DFT results

## *N2H4 → *NH2NH + *H on C2H5*-precovered Ru(10-15), 5.9 C2H5* nm⁻², supercell area of 1.35 nm²
rev-vdW-DF2 results
remark: the layer has a lower arrangement that the search missed; the barrier may be too high, as the path starts above the reactants' lowest state; the search may have missed a lower arrangement of the layer
N–H distance in the transition state, breaking bond: 1.37 Å
rigid-slab imaginary frequency at the first-order saddle point, given as a positive number: 1128 cm^-1
net atomic Bader charges summed over the adsorbate in the transition state: -0.15 e
ZPVE correction to the forward barrier height: -0.19 eV

## splitting of surface-bound NH3 into surface-bound NH2 and H on the Al/Co-terminated (110) face of CoAl already carrying 6.6 AlCl adsorbates per square nanometer, supercell area of 0.91 nm²
rev-vdW-DF2 results
N–H distance in the transition state, breaking bond: 1.38 Å
rigid-slab imaginary frequency at the first-order saddle point, given as a positive number: 1069 cm^-1
net atomic Bader charges summed over the adsorbate in the transition state: -0.35 e
ZPVE correction to the forward barrier height: -0.17 eV

## CH2NH* → CH2N* + H* on Co/Si-terminated CoSi2(110)
rev-vdW-DF2 results
N–H distance in the transition state, breaking bond: 1.54 Å
rigid-slab imaginary frequency at the first-order saddle point, given as a positive number: 834 cm^-1
net atomic Bader charges summed over the adsorbate in the transition state: -1.17 e
ZPVE correction to the forward barrier height: -0.19 eV